DFT results

According to PBE0-D3(BJ)/SMD//B3LYP-D4, the wet-etch step in which F⁻, with NH4⁺ present, breaks the Si-Si bond of SiHF-Si on an edge of a ten-atom silicon cluster terminated by H (cluster model of the (100) Si face), in aqueous solution (3 extra explicit H2O, [preassociated etchant] = 1 M, associative mechanism) (remark: this method missed its lab check) has a Gibbs energy of the reactant complex relative to the separated reactants (25 °C) of 19.0 kJ/mol, a Gibbs energy of the first intermediate relative to the separated reactants (adduct, 25 °C) of 12.7 kJ/mol, a Gibbs energy of the second intermediate relative to the separated reactants (with the bond broken and a new group on the center, 25 °C) of 58.5 kJ/mol, a Gibbs energy of the third intermediate relative to the separated reactants (with the bond broken and a new group on the center, 25 °C) of 62.2 kJ/mol, a Gibbs energy of the fourth transition state relative to the separated reactants (H transfer, 25 °C) of 63.6 kJ/mol and a Gibbs energy of the product complex relative to the separated reactants (25 °C) of -53.5 kJ/mol.
According to HSE06, carbon substituting for oxygen together with added hydrogen near the amorphous HfO2/amorphous InGaZnO4 interface (6.7 Å from interface 1 on the amorphous InGaZnO4 side) (remark: one site in one model; a nearby site is lower; a lower state of another sort isn't counted; includes a wider rearrangement of the stack; the passivant doesn't stay bonded at the defect; an unsure charge correction; its depth differs with its charge; not checked against measurements) has a binding energy (positive if bound) relative to a free H atom (charge +3 before and after) of 4.54 eV.
According to r²SCAN+rVV10 with HSE06 band edges + a hydrogenic model with r²SCAN's band mass, interstitial potassium (K_i) in zinc-blende CdTe (growth conditions chosen to minimise the dopant's formation energy, K chemical potential -1.55 eV referenced to the element) (remark: a lower state may be missing; not checked against measurements) has a formation energy with Fermi level at valence band top (charge 0) of 1.59 eV.
At the r²SCAN level, an O atom (bonded to 1 Ga and 2 Zn; 2.86 Å from the defect) at an O vacancy (charge 0; the missing O was bonded to 1 Ga and 3 Zn; nearest metals Ga at 1.4 Å, Zn at 1.6 Å, Zn at 2.2 Å, Zn at 2.3 Å and Zn at 3.2 Å) in amorphous Ga-Zn oxide (Ga:Zn = 1:2) (remark: not checked against measurements; a learned potential made the glass; with the core hole its sign may differ) shows an initial-state O 1s binding-energy shift (relative to its element's mean in the defect-free film) of -1.19 eV and an initial-state O 1s binding-energy shift (relative to the same atom without the defect) of -0.26 eV.
At the harmonic transition-state theory on rev-vdW-DF2 level, the reaction SiF2CH3* → CH3* + SiF2* on Si-terminated ZrSi2(021) (axes c < a < b) (remark: this method missed its lab check on barriers) shows a log10 of the forward rate constant in s⁻¹ (200 °C) of -3.8, a log10 of the forward rate constant in s⁻¹ (300 °C) of -0.9, a log10 of the forward rate constant in s⁻¹ (400 °C) of 1.1 and a log10 of the backward rate constant in s⁻¹ (300 °C, per site at unit coverages) of -2.6.
According to HSE06 + one-dimensional multiphonon theory, the nitrogen-oxygen pair (N_i–O_i) in diamond cubic Si (total spin moment of 0 μB in the +1 charge state and 1 μB in the 0 charge state) (remark: one charge is never the lowest (negative U); one vibration describes it poorly; from an extrapolated curve; other routes probably dominate; such values missed their lab check badly, and real capture can be far faster) has a direct multiphonon capture cross-section at 300 K (electron capture at charge +1) of 1.8e-16 cm², a direct multiphonon capture cross-section at 150 K (electron capture at charge +1) of 4.3e-19 cm², a direct multiphonon capture cross-section at 450 K (electron capture at charge +1) of 1.2e-15 cm², a direct multiphonon capture coefficient at 300 K (electron capture at charge +1) of 3.7e-09 cm³/s and an activation energy of the capture cross-section near 300 K (electron capture at charge +1) of 0.15 eV.
At the r²SCAN level, the magnesium-silicon pair (Mg_Al–Si_Al) in rhombohedral AlLaO3 in R-3c, #167 (charge state 0) (remark: such values missed their lab check) shows an initial-state O 1s binding-energy shift from the perfect crystal (one atom 0.2 Å from the defect's centre) of 0.13 eV, an initial-state O 1s binding-energy shift from the perfect crystal (one atom 2.5 Å from the defect's centre) of 0.36 eV, an initial-state O 1s binding-energy shift from the perfect crystal (one atom 2.6 Å from the defect's centre) of 0.36 eV, an initial-state O 1s binding-energy shift from the perfect crystal (mean over 2 atoms 2.7 Å from the defect's centre, the lower in value of 2 sorts there) of -0.36 eV, an initial-state O 1s binding-energy shift from the perfect crystal (mean over 2 atoms 2.7 Å from the defect's centre, the higher in value of 2 sorts there) of 0.35 eV and an initial-state O 1s binding-energy shift from the perfect crystal (mean over 2 atoms 2.8 Å from the defect's centre) of -0.35 eV.
At the LDA level, HfO2 (orthorhombic, Pca21, polar) with 1.56% of the anions replaced by S (stress-free Hf32O63S supercell, uniform polarization switching through the Pbcm phase, oxygen passing through the cation planes) (remark: not checked against measurements) shows a switching barrier of 147.3 meV per formula unit, an energy of the reversed state relative to the start, with the dopants left in place of 0.1 meV per formula unit and a spontaneous polarization (half the charge switched along c) of 64.6 μC/cm².
According to r²SCAN+rVV10, Pd5 cluster adsorbed on clean RuO2(110) (lowest-energy structure found, unreacted with the surface) (remark: this method missed its lab check; the slab's magnetism may be an artefact; this method wrongly makes the bulk metal magnetic) has an energy per atom relative to the bulk metal of 0.98 eV.
At the r²SCAN level, a Zn atom (bonded to 4 O; 3.48 Å from the defect) at an O vacancy holding one H (charge +1; as H on metal; the missing O was bonded to 2 In and 2 Zn; nearest metals Zn at 2.0 Å, Zn at 2.0 Å, In at 2.2 Å, In at 2.9 Å and Zn at 3.2 Å) in indium zinc oxide (amorphous, 1 In per 5 Zn) (remark: not checked against measurements; a learned potential made the glass; without the cell's charged background, about 0.2 eV higher per unit of positive charge; with the core hole its sign may differ) shows an initial-state Zn 1s binding-energy shift (relative to its element's mean in the defect-free film) of 0.17 eV and an initial-state Zn 1s binding-energy shift (relative to the same atom without the defect) of -0.02 eV.
At the ωB97M-V/C-PCM//B3LYP-D4 level, the wet-etch step in which H2SO4 in water breaks the Zr-O bond of the ZrO2 cluster model Zr(OH)3-OZr(OH)3 (+3 explicit H2O, 1 M etchant in already associated form, alternative to the lowest route found, entering ligand binds the metal first) (remark: this method missed its lab check; the metal has fewer neighbors than in many solids, so may react far more easily than its film; the metal may hold too few waters; ωB97M-V's barriers on metals are below measured ones; forms with a further bridge, which can be much lower, were left out) shows a Gibbs energy barrier at 25 °C (largest rise from the reactants or any minimum reached first) of 68.4 kJ/mol.
At the HSE06 level, substitutional carbon on the oxygen site (C_O) in A-type La2O3 (total spin moment of 2 μB in the 0 charge state and 1 μB in the -1 charge state) (remark: the host also self-traps holes; such energies were too low in their lab check) shows a vertical emission energy if radiative (hole capture at charge -1) of 2.26 eV and a vertical photoionization energy (hole release from charge 0) of 3.75 eV.
At the ωB97M-V/SMD//B3LYP-D4 level, OH⁻-induced splitting of SiF3-OSi(OH)3 (SiO2 model cluster) at its Si–O bond under aqueous conditions (A-type (associative) path, +1 explicit H2O, 1 M etchant) (remark: this method missed its lab check; with so few waters the separated reactants lie too high, so the etchant seems too reactive) shows a Gibbs energy of the reactant complex relative to the separated reactants (25 °C) of -41.6 kJ/mol, a Gibbs energy of the first transition state relative to the separated reactants (Si-O forms and H transfer, 25 °C) of -36.7 kJ/mol, a Gibbs energy of the first intermediate relative to the separated reactants (adduct, 25 °C) of -115.1 kJ/mol, a Gibbs energy of the second transition state relative to the separated reactants (Si-O forms, 25 °C) of -84.6 kJ/mol, a Gibbs energy of the second intermediate relative to the separated reactants (adduct, 25 °C) of -84.8 kJ/mol and a Gibbs energy of the third transition state relative to the separated reactants (Si-O breaks and H transfer, 25 °C) of -26.5 kJ/mol.
At the transition-state theory on RPBE with r²SCAN+rVV10's prefactor level, a single Pt atom adsorbed on the Mo(110) surface at a biaxial tensile strain of 3% (remark: not checked against measurements) shows a rate per path of hopping in the easiest direction (25 °C) of 9900 s⁻¹, a rate per path of hopping in the easiest direction (100 °C) of 400000 s⁻¹, a rate per path of hopping in the easiest direction (250 °C) of 2.6e+07 s⁻¹ and a rate per path of hopping in the easiest direction (400 °C) of 2.7e+08 s⁻¹.
According to RPBE, silicon diffusion in the Cu lattice (remark: the same calculation in r2SCAN missed its lab check) has a migration barrier of the pair of substitutional Si and a vacancy on Cu sites of 0.65 eV.
According to r²SCAN+rVV10//rev-vdW-DF2, the dissociation of adsorbed CH3OH into adsorbed CH3O and H on Ru(10-15) with 1.8 preadsorbed ethylbenzene molecules per nm² (1.69 nm² cell, PhEt: ethylbenzene) (remark: the same calculation in rev-vdW-DF2 missed its lab check on clean surfaces' barriers; any barrier to entering the layer is left out) has an energy of the transition state relative to the gas-phase reactant of -0.41 eV.
According to r²SCAN+rVV10//rev-vdW-DF2, the Ni(CO)_ads → Ni_ads + CO_ads step on the Al-terminated NiAl(100) surface (remark: this method puts whole depositions too far uphill) has a reaction energy (each species adsorbed separately) of 0.27 eV.
At the r²SCAN+rVV10 level, the reaction ZrI2* + F* + HI(g) → ZrI3* + HF(g) at the added Zr atom (originally bonded to 6 F) on β-ZrF4(100) with one ZrF4 adunit (lateral cell area of 1.54 nm²) (remark: not checked against measurements) shows a reaction energy of the ligand's uptake of 0.41 eV.
According to r²SCAN with HSE06 band edges, interstitial nitrogen (N_i) in rutile O2Ti (remark: a lower state may be missing; a charge may not be stable; an unsure finite-size correction; the host's gap is unsure) has a transition level above valence band (+5/+3) of 1.21 eV and a transition level below conduction band (+5/+3) of 2.17 eV.
According to DD-PBE0 on r²SCAN geometries, an extra Rh atom in OSG (SiCOH) in which one quarter of the bridges are CH2 (q = 0, average of the lowest-energy sites of the cells) (remark: not checked against measurements; the glass is a bond-switching model) has a solution energy (against a free Rh atom) of -1.04 eV.
According to collision-limit rate theory on ωB97M-V//ωB97X-D3(BJ), the vapor-phase conversion of NbHCl4 and BH3 into NbH2Cl3 and BH2Cl by exchange of ligands (remark: not checked against measurements; no saddle was found, and the real rate may be far lower) has a log10 of an upper bound on the reaction probability per collision (100 °C, high-pressure limit) of -2.0, a log10 of an upper bound on the reaction probability per collision (200 °C, high-pressure limit) of -1.4, a log10 of an upper bound on the reaction probability per collision (300 °C, high-pressure limit) of -0.9 and a log10 of an upper bound on the reaction probability per collision (400 °C, high-pressure limit) of -0.7.
According to r²SCAN with HSE06 band edges, interstitial manganese (Mn_i) in Al7GaN8 in Cm, #8 (atomically ordered alloy) (remark: a lower state may be missing) has a highest stable charge of 4 e.
According to ωB97M-V/SMD//B3LYP-D4, the wet-etch step in which HCl in water breaks the Ge-O bond of the SiGe cluster model GeH(SiH3)2-OH (3 extra explicit H2O, [preassociated etchant] = 1 M, associative mechanism) (remark: this method missed its lab check; the change with temperature is unreliable) has a Gibbs energy barrier at 80 °C (largest rise from the reactants or any minimum reached first) of 25.4 kJ/mol and a log10 of the Eyring rate per bond in s⁻¹ (80 °C, 1 mol/L of preassociated etchant) of 9.1.
According to DD-PBE0 on HSE06 geometries, the zinc-vacancy pair (Zn_Al–v_Al) in 2H-AlN (charge -1, spin 3/2, about Cs symmetry, nucleus: Al with 4 N at 1.84 to 1.89 Å, 1.84 Å from the atom with the most spin, mean of 2 alike) (remark: the isotropic part lacks core polarization) has an isotropic ²⁷Al hyperfine coupling a of -9.16 MHz and an axial ²⁷Al hyperfine coupling b (A∥ = a + 2b) of 0.51 MHz.
At the r²SCAN on HSE06 geometries level, the gallium-zirconium pair (Ga_Si–Zr_Si) in α-quartz O2Si in P3221, #154 (charge 0, spin 1/2, about C1 symmetry, nucleus: Si with 4 O at 1.61 to 1.63 Å, 3.21 Å from the atom with the most spin) (remark: HSE06, which gave the structure, may spread the hole too far) shows a net spin on the atom (in its Voronoi cell) of 0.000 electrons.
According to r²SCAN+rVV10, wz-GaN:Be,Ge with 8.33% Be and 8.33% Ge as percentages of all cation sites (cell relaxed to zero stress, single Ga40Be4Ge4N48 SQS, all units switched together via the layered hexagonal phase) (remark: not checked against measurements) has a switching barrier of 453.5 meV per formula unit, an energy of the reversed state relative to the start, with the dopants left in place of -0.9 meV per formula unit and a spontaneous polarization (half the charge switched along c) of 136.7 μC/cm².
According to TASK, interstitial H at the interface between SiO2 and Si0.5Ge0.5(001) strained to the Si lattice (site in a-SiO2 at 0.6 Å from interface no. 1, coordinated by 1 Si in the +1 state and by 1 Si in the -1 state) (remark: one site in one model; includes a wider rearrangement of the stack; its rebonding leaves an atom further out short of a bond; the same calculation in HSE06 missed its lab check) has a transition level above valence band of Si0.5Ge0.5 (+1/0) of 0.09 eV and a transition level above valence band of Si0.5Ge0.5 (0/-1) of 0.63 eV.
At the ωB97M-V//ωB97X-D3(BJ) level, an intermediate in the gas-phase ligand-exchange reaction WOF4 + TiCl4 → WOClF3 + TiCl3F (spin singlet, original and newly formed bonds coexisting) (remark: not checked against measurements) shows an enthalpy at 298 K relative to the separated reactants of -27.4 kJ/mol.
At the PBEsol on r²SCAN geometries level, B on Cu's site in amorphous Cu50Ta50 (mean over sites) (remark: not checked against measurements; a learned potential made the glass; only 1 site gave a value; sites were chosen for an easy hop of the host's atom) shows a binding energy to a neighbouring Cu vacancy (positive if they attract) of 0.16 eV and a barrier to hop into a neighbouring Cu vacancy of 1.00 eV.
According to HSE06, Sc on Zn's site in zinc-blende ZnS in F-43m has a distance from the Sc atom to its nearest neighbour, S (charge +1) of 2.41 Å, a displacement of the Sc atom from the lattice site (charge +1) of 0.06 Å, a distance from the Sc atom to its nearest neighbour, S (charge 0) of 2.48 Å and a displacement of the Sc atom from the lattice site (charge 0) of 0.03 Å.
According to PBE0-D3(BJ)//ωB97X-D3(BJ), the electron-induced heterolysis Y(NCO)3 → Y(NCO)2⁺ + NCO⁻ in the gas phase (remark: not checked against measurements) has a thermochemical threshold energy at 0 K of 8.15 eV.
At the r²SCAN level, an O atom (bonded to 1 Ga and 2 Zn; 3.14 Å from the defect) at an O vacancy holding one H (charge -1; as H on metal; the missing O was bonded to 4 Zn; nearest metals Zn at 1.9 Å, Zn at 2.0 Å, Zn at 2.1 Å, Zn at 2.2 Å and Zn at 3.4 Å) in gallium zinc oxide (amorphous, 1 Ga per 5 Zn) (remark: not checked against measurements; a learned potential made the glass; it may ionize in a larger cell; metals trap two of the electrons, and in HSE06 such forms are almost never as stable as charge +1; without the cell's charged background, about 0.2 eV higher per unit of positive charge; with the core hole its sign may differ) shows an initial-state O 1s binding-energy shift (relative to its element's mean in the defect-free film) of -0.37 eV and an initial-state O 1s binding-energy shift (relative to the same atom without the defect) of 0.01 eV.